DFT results

formula & space group & case & functional & result \\
\hline
gold iridium sulfide (AuIrS₂) & No. 166 & uniaxial strain ∥ [0001]: +2%, transverse dimensions constant & HSE06 & average nearest-neighbor distance 2.353 Å; shortest bond length from Au to its first coordination sphere 2.344 Å; largest Au–ligand distance in the first coordination shell 2.344 Å \\
NiMgGe & P4/nmm & on the lattice of NiAlGe & r2SCAN & average nearest-neighbor distance 2.409 Å; average distance from the Mg site to its 10 nearest neighbors 2.720 Å \\
potassium lanthanum sulfide (KLaS₂) & No. 166 & uniaxial strain ∥ [11̄00]: +3%, transverse dimensions constant & r2SCAN & average nearest-neighbor distance 3.015 Å; shortest bond length from S to its first coordination sphere 2.926 Å; largest S–ligand distance in the first coordination shell 3.340 Å \\
B20 RuSi & - & ε_biax = -3% in the (111) plane, all other strains zero & r2SCAN & average nearest-neighbor distance 2.355 Å; shortest bond length from Si to its first coordination sphere 2.345 Å; largest Si–ligand distance in the first coordination shell 2.915 Å \\
PbSnSSe & No. 160 & uniaxial strain ∥ [11̄00]: +1.6%, transverse dimensions constant & r2SCAN & average nearest-neighbor distance 2.866 Å; shortest bond length from S to its first coordination sphere 2.822 Å; largest S–ligand distance in the first coordination shell 3.209 Å \\
intermetallic Ru₂CuAl₃ & No. 156 & with the lattice vectors of Ag₂CuAl₃ & r2SCAN & average nearest-neighbor distance 2.667 Å; average distance from the Ru site to its 12 nearest neighbors 2.768 Å \\
AgZrRuRh & F-43m & on the lattice of MgZrRuRh & r2SCAN & average nearest-neighbor distance 2.752 Å; average distance from the Ag site to its 8 nearest neighbors 2.752 Å \\
Al₅AsSb₄ & No. 160 & uniaxial strain ∥ [11̄00]: +3%, transverse dimensions constant & HSE06 & average nearest-neighbor distance 2.624 Å; shortest bond length from As to its first coordination sphere 2.482 Å; largest As–ligand distance in the first coordination shell 2.644 Å \\
Na₂ZnGeS₃Te & No. 8 & with the lattice vectors of Ag₂ZnGeS₃Te & r2SCAN & average nearest-neighbor distance 2.355 Å; average distance from the Na site to its 5 nearest neighbors 2.755 Å \\
In₃Al₂AsSb₄ & No. 160 & with the lattice vectors of In₃Ga₂AsSb₄ & r2SCAN & average nearest-neighbor distance 2.669 Å; average distance from the Al site to its 4 nearest neighbors 2.670 Å \\
Zn₇Se₄S₂Te & No. 8 & applied [001]–[010] shear of +5.4% & HSE06 & average nearest-neighbor distance 2.408 Å; shortest bond length from Zn to its first coordination sphere 2.347 Å; largest Zn–ligand distance in the first coordination shell 2.636 Å \\
Rb3Li2I5 & Imm2 & on the lattice of Cs3Li2I5 & r2SCAN & average nearest-neighbor distance 3.244 Å; average distance from the Rb site to its 8 nearest neighbors 3.987 Å \\